First-principles data

1. ruthenium (Ru) [No. 194], ordered alloy with Al substituting for 1 of 16 Ru atoms, neutral Ru15Al supercell, space group P-6m2, uniaxial tension along [0001], all other stress components relaxed: r2SCAN (remark: run without spin, though a magnetic state lies lower at the highest stress) transverse strain (perpendicular to the load and to [2-1-10], at 1% tensile strain) -0.2 %, transverse strain (perpendicular to the load and to [2-1-10], at 2.5% tensile strain) -0.6 %, transverse strain (perpendicular to the load and to [2-1-10], at 5% tensile strain) -1.1 %, transverse strain (perpendicular to the load and to [2-1-10], at 7.5% tensile strain) -1.5 %, transverse strain (perpendicular to the load and to [2-1-10], at 10% tensile strain) -2.0 %, transverse strain (perpendicular to the load and to [2-1-10], at 12.5% tensile strain) -2.4 %
2. initially bare Si(100), with buckled dimers (p(2×2)), then modified (added H: 1.7 per nm²), recoil ejection of SiH from the surface, kick along the outward normal to the group SiH as a whole, which has 3 Si-Si bonds to the surface and whose Si lies 1.38 Å below the highest atom, 1.18 nm² cell at 0 K: HSE06 on r2SCAN geometries (remark: the same calculation in r2SCAN missed its lab check on differences between elements' cohesive energies) frozen-atom removal energy (to take neutral SiH far away with every atom frozen) 7.08 eV